{"formula": "uncovered (110) face of tungsten", "case": "O atom (bonded to Mo, and to 2 W of the surface) of intact adsorbed MoO2Cl2, surface concentration Γ = 0.88 nm⁻²", "xc": "r2SCAN on r2SCAN+rVV10 geometries", "remark": "partly dissociated, with a bond stretched by over 18%; at best metastable, as a reacted form is lower", "Q_Bader of O (ground state) [e]": -1.11, "net Bader charge of the core-ionized oxygen atom, core-hole charge included [e]": -0.76, "screening electrons gained by the adsorbate with the core hole (Bader count, which overstates charge transfer)": 0.77}
{"formula": "Hf0.5Zr0.5O2 in the tetragonal P42/nmc phase with 3.12% titanium substitution on the cation sublattice", "case": "cell and ions relaxed to zero stress, single Zr16Hf15TiO64 SQS cell", "xc": "r2SCAN+rVV10", "remark": "this method missed its lab check", "relative energy with respect to the ferroelectric Pca2_1 phase [meV per formula unit]": 46.3}
{"formula": "180° domain wall on the (110) plane of Pca2_1 Hf0.5Zr0.5O2", "case": "with the tetragonal pattern reversed and the polar layers in register, cations ordered in planes that alternate along a", "xc": "DFT (PBEsol)", "remark": "not checked against measurements", "domain wall formation energy (DWE) [mJ/m²]": 145.5, "barrier per unit wall area for the whole wall to advance one step, oxygen through the cation plane [mJ/m²]": 64.2, "polarization difference across the wall, with oxygen crossing the cation plane [μC/cm²]": 133.9}
{"formula": "the reaction CO2* → CO* + O* on Ru(0001) precovered with 5.9 O per nm²", "case": "1.02 nm² cell", "xc": "RPBE//rev-vdW-DF2", "remark": "the barrier may be too high, as the path starts above the reactants' lowest state; it binds differently on the clean surface", "change in transition-state energy from the clean surface, with both energies relative to the gas [eV]": 0.80}
{"formula": "4H-SiC", "sg": "P63mc", "case": "F migration by the interstitial mechanism, path: the lowest for long-range travel within one plane, charge -1", "xc": "r2SCAN meta-GGA", "remark": "not checked against measurements", "migration energy ΔEm [eV]": 2.36}
{"formula": "F_O in amorphous In-Ga-Zn-O (In:Ga:Zn = 2:3:1)", "case": "nearest neighbors of the original O atom: Ga (1.86 Å), Zn (2.05 Å), In (2.10 Å), In (2.30 Å)", "xc": "HISS", "remark": "a learned potential made the glass; not checked against measurements; one site in one model", "transition level ε(1-/1+) measured down from the CBM [eV]": -0.96}
{"formula": "monoclinic ZrO2", "case": "Ga in an interstitial position (Ga_{i}), at the global minimum of its migration energy profile", "xc": "HSE06 hybrid DFT", "remark": "a rival form or path lies close; not checked against measurements", "minimum principal component of the elastic dipole tensor, charge state +1, Fermi level at the valence band maximum (positive for expansion) [eV]": 8.7, "elastic dipole tensor, middle principal component, q = +1, EF at VBM, positive if the defect expands the lattice [eV]": 16.9, "largest principal elastic dipole component, q = +1, Fermi level referenced to and set at the VBM (positive sign for lattice dilation) [eV]": 20.5}
{"formula": "hcp Ru(0001) / 7 atomic planes of bcc Ta(110) / hcp Ru(0001) junction", "case": "stack listed bottom to top, 11:9:11 surface unit cells, maximum strain 0.1%, twist between close-packed rows of successive crystals 5° then 5°", "xc": "RPBE", "remark": "the same calculation in r2SCAN missed its lab check; an idealized interface", "work of adhesion between the tantalum and the upper ruthenium [J/m^2]": 4.59}
{"formula": "LiBi", "sg": "P4/mmm", "case": "(101) top surface, current along [010], single crystal with fully diffuse surfaces", "xc": "r2SCAN + a Boltzmann size-effect model", "remark": "not checked against measurements; its bulk resistivity comes from a calculation that missed its lab check", "square-wire resistivity at 295 K and 5 nm linewidth [μΩ·cm]": 16.1, "square-wire resistivity at 295 K and 10 nm linewidth [μΩ·cm]": 13.0, "square-wire resistivity at 295 K and 20 nm linewidth [μΩ·cm]": 11.4}
{"formula": "layer of fluorine atoms adsorbed on the silicon-terminated (021) face of ZrSi2 (indexed with c < a < b)", "case": "0.92 nm² surface supercell", "xc": "rev-vdW-DF2", "remark": "lies above a mixture of thinner and denser layers in rev-vdW-DF2", "φ (coverage 4.4 nm⁻²) [eV]": 5.16, "Bader net charge per adsorbed species (mean) at 4.4/nm² [e]": -0.86}
{"formula": "gaseous TiCl3(NC4H8)", "case": "name: trichloro(pyrrolidino)titanium", "xc": "ωB97X-D3(BJ)", "zero-point energy EZP [eV]": 3.391}
{"formula": "GaN", "sg": "P6_3mc", "case": "(10-10) IDB*, electron concentration 10×10²⁰ cm⁻³", "xc": "r2SCAN meta-GGA", "remark": "not checked against measurements", "fault energy per unit area [mJ/m²]": 328}
{"formula": "polar orthorhombic (Pca21) ZrO2 with Ti on 18.8% of the cation sites", "case": "stress-free, one quasi-random Zr26Ti6O64 cell", "xc": "HSE06 on r2SCAN+rVV10 geometries", "remark": "not checked against measurements", "calculated band gap (counting any defect levels) [eV]": 4.43}
{"formula": "reaction RuCp2* → Ru(Cp)* + (Cp)* on Ru/Si-terminated CsCl-type RuSi(110)", "xc": "harmonic transition-state theory on RPBE//rev-vdW-DF2", "remark": "the saddle is mainly another motion than the bond's breaking; the reactant is unbound in this method, so this means little", "lg(k_fwd/s⁻¹) at 200 °C": -14.3, "lg(k_fwd/s⁻¹) at 300 °C": -9.5, "lg(k_fwd/s⁻¹) at 400 °C": -6.2}
{"formula": "gas-phase reaction InMe2(OiPr) + NH3 → InMe(NH2)(OiPr) + CH4", "xc": "PBE0-D3(BJ)", "remark": "not checked against measurements", "ΔrH(298 K) [kJ/mol]": -27.7, "reaction entropy change at 298 K, 1 bar [J/(mol K)]": -15}
{"formula": "amorphous InGaZnO4 of low density (5.24 g/cm³)", "case": "O atom (bonded to 1 In, 1 Ga and 1 Zn; 2.93 Å from the defect) at an O vacancy holding two H (charge +2; as one H on metal and a hydroxyl; the missing O was bonded to 1 In, 1 Ga and 1 Zn; nearest metals Ga at 1.6 Å, Zn at 2.0 Å, Zn at 3.0 Å, In at 3.0 Å and In at 3.6 Å)", "xc": "HSE06 on r2SCAN geometries", "remark": "such values missed their lab check; a learned potential made the glass", "¹⁷O NMR quadrupolar coupling parameter C_Q [MHz]": 5.50}
{"formula": "zinc-blende GeSi", "case": "O in an interstitial position (O_{i}), ordered structure, neutral defects at 1 × 10²⁰ cm⁻³, 300 K, RTA", "xc": "PBEsol (partly with r2SCAN force constants) + T-matrix and Boltzmann transport", "remark": "the same calculation in r2SCAN missed its lab check; from a small supercell, whose images affect the defect strongly; the real, disordered material conducts heat much less well; rough, as an atom is too loosely held to be harmonic", "frequency below which phonons contribute 50% of κL [THz]": 1.6, "phonon mean free path at 50% cumulative thermal conductivity [nm]": 940}
{"formula": "In-Zn-O in the amorphous phase (In:Zn at. ratio 5:1)", "case": "H atom (neighbours Zn at 1.82 Å (which has 4 O), In at 2.11 Å (5 O), In at 2.16 Å (5 O), In at 2.38 Å (4 O); nearest O at 2.50 and 2.54 Å) at an O vacancy holding one H (charge 0; as H on metal; the missing O was bonded to 3 In and 1 Zn; nearest metals Zn at 2.1 Å, In at 2.1 Å, In at 2.2 Å, In at 2.4 Å and In at 3.4 Å)", "xc": "HSE06 on r2SCAN geometries", "remark": "not checked against measurements; a learned potential made the glass; it may ionize in a larger cell; this form is never the stable one in HSE06", "isotropic hyperfine constant A_iso of ¹H [MHz]": 21.3, "weakest principal hyperfine coupling to the hydrogen-1 nucleus [MHz]": 19.8, "principal hyperfine parameter Aii of ¹H (second largest in magnitude) [MHz]": 20.3, "principal value of A(¹H) with the largest magnitude [MHz]": 23.9}
{"formula": "SiMe3(NMe2) adsorbed on β-Si3N4(0001) with 6.0 NH2 and 6.0 NH per nm²", "case": "molecularly adsorbed at 0.67 per nm²", "xc": "r2SCAN+rVV10", "shortest H···N hydrogen-bond distance (surface N-H donor) [angstrom]": 2.13}
{"formula": "interstitial H in amorphous In2O3", "case": "mean over O sites bonded to 4 In", "xc": "r2SCAN meta-GGA", "remark": "a learned potential made the glass; not checked against measurements", "energy referenced to the average over O sites, charge +1 [eV]": 0.15}
{"formula": "amorphous oxide with a metal composition of In:Ga:Zn = 1:3:2", "case": "Ga atom (bonded to 4 O; 3.54 Å from the defect) at interstitial H (charge -1; as a hydroxyl; nearest metals Ga at 2.4 Å, Zn at 2.6 Å, In at 3.0 Å, Ga at 3.1 Å and Zn at 3.3 Å)", "xc": "r2SCAN meta-GGA", "remark": "not checked against measurements; a learned potential made the glass; metals trap two of the electrons, and in HSE06 such forms are almost never as stable as charge +1; includes a lasting rearrangement of the glass; without the cell's charged background, about 0.2 eV higher per unit of positive charge; with the core hole its sign may differ", "initial-state gallium 1s core-electron binding energy minus its mean value in the film without defects [eV]": -0.18, "initial-state Ga 1s core-level binding energy shift relative to the same atom in the defect-free structure [eV]": 0.12}
{"formula": "pristine (001) facet of C54-type TiSi2", "case": "surface Ti atom (bonded to 8 Si, and to C of the adsorbate; 0.1 Å below the adsorbate-free surface's top heavy atom) beside reacted GaMe3 (split into C2H6Ga (on Si and Ti) and CH3 (on Si and Ti)), surface concentration Γ = 0.64 nm⁻²", "xc": "r2SCAN ΔSCF on r2SCAN+rVV10 geometries", "remark": "its lab check passed, but had no case like this; the thin slab distorts; the surface is metastable, as it has a lower form; other products may be lower", "titanium 2p3/2 core-electron binding energy shift (ΔCEBE) from the same level in the substrate [eV]": 0.33, "Ti 2p3/2 CLS in the initial-state approximation, relative to the substrate peak [eV]": 0.62, "Ti 2p3/2 core-level shift from the substrate line (final-state part only) [eV]": -0.29}
{"formula": "post-reactive complex for Hf(CH3O)4 + Si2H6 → Hf(CH3O)3(SiH3) + SiH3OCH3 (silylation, gas phase)", "case": "in the singlet electronic state", "xc": "ωB97X-D3(BJ)", "d(Si–O) for the bond formed by the reaction [angstrom]": 1.75, "Mayer bond order of the new Si–O bond made by the reaction": 0.76}
{"formula": "CH3CH(a) → CH3C(a) + H(a) on the Si-terminated (110) face of Mo5Si3", "xc": "harmonic transition-state theory on rev-vdW-DF2", "remark": "this method missed its lab check on barriers", "lg(k_fwd/s⁻¹) at 200 °C": 8.2, "lg(k_fwd/s⁻¹) at 300 °C": 9.1, "lg(k_fwd/s⁻¹) at 400 °C": 9.7, "base-10 logarithm of the per-site reverse rate constant in s⁻¹ at 300 °C and unit coverages": 4.9}
{"formula": "NiSi2", "sg": "Fm-3m", "case": "freestanding 0.62 nm (111) film, 6 atomic layers, Si termination top and bottom, bulk-truncated d12(Si–Ni) = 0.78 Å, ordered O adatoms (8 nm⁻²) on the top face only", "xc": "r2SCAN meta-GGA", "optimized spacing between layers 1 and 2, counted from the top surface [angstrom]": 0.760, "optimized spacing between layers 2 and 3, counted from the top surface [angstrom]": 0.806, "optimized spacing between layers 3 and 4, counted from the top surface [angstrom]": 1.543}
{"formula": "ZnO (P63mc) with Nb on 6.25% of the Zn sites (2.6×10²¹ cm⁻³)", "case": "periodic array of neutral dopants, at the undoped r2SCAN lattice, no spin-orbit coupling", "xc": "HSE06 on r2SCAN geometries", "remark": "this method missed its lab check", "calculated bandgap shift upon doping, measured between the host-like band edges [eV]": -0.232}
{"formula": "the gas-phase reaction SiCl2(NH2Me) → SiCl2 + MeNH2", "xc": "ωB97M-V//PBE0-D3(BJ)", "remark": "not checked against measurements", "ΔH_diss(298 K) of the bond [kJ/mol]": 107.1, "G(products) − G(reactants) at 298 K and 1 bar [kJ/mol]": 61, "G(products) − G(reactants) at 500 K and 1 bar [kJ/mol]": 29, "G(products) − G(reactants) at 700 K and 1 bar [kJ/mol]": -2}
{"formula": "orthorhombic HfO2(100) on amorphous SiO2", "case": "added O atom (bonded to 2 Si at 1.60 to 1.66 Å with an angle of 130°; 4.1 Å into the amorphous SiO2 from the interface) at interstitial O (charge -2; 4.1 Å into the amorphous SiO2 from the interface) in a stack", "xc": "PBEsol ΔSCF on HSE06 geometries", "remark": "atoms' shifts narrowly missed their lab check; one small model of the interface; atoms move off their sites; includes this model's interface dipole", "O 1s final-state shift relative to the mean line of the defect-free orthorhombic HfO2 interior [eV]": 1.56}
{"formula": "dissociation of SiBrN(CH3)2* into SiN(CH3)2* and Br* on the Si-terminated TiSi(210) surface (lattice parameters b < c < a)", "xc": "harmonic transition-state theory on optB88-vdW//rev-vdW-DF2", "remark": "the same calculation in rev-vdW-DF2 missed its lab check on barriers", "lg(k_fwd/s⁻¹) at 200 °C": 12.5, "lg(k_fwd/s⁻¹) at 300 °C": 12.6, "lg(k_fwd/s⁻¹) at 400 °C": 12.6, "base-10 logarithm of the per-site reverse rate constant in s⁻¹ at 300 °C and unit coverages": 11.6}
{"formula": "O2 on Ir(111) with one fcc-hollow O per four surface Ir atoms in a (2×2) arrangement", "case": "molecularly adsorbed at 0.98 per nm²", "xc": "RPBE", "d_min(O_ads-Ir_surf) [angstrom]": 2.01}
{"formula": "gas-phase dissociative electron attachment e⁻ + ZnMe(nPr) → ZnMe⁻ + nPr", "xc": "r2SCAN-D4//ωB97X-D3(BJ)", "remark": "not checked against measurements", "thermochemical onset at 0 K [eV]": 1.96}
{"formula": "gas-phase reaction GaH2(NHMe) → GaH + MeNH2", "xc": "transition-state theory on CCSD(T)//PBE0-D3(BJ)", "remark": "not checked against measurements", "log10(k∞/s⁻¹) at 200 °C": -14.7, "log10(k∞/s⁻¹) at 300 °C": -9.7, "log10(k∞/s⁻¹) at 400 °C": -6.3}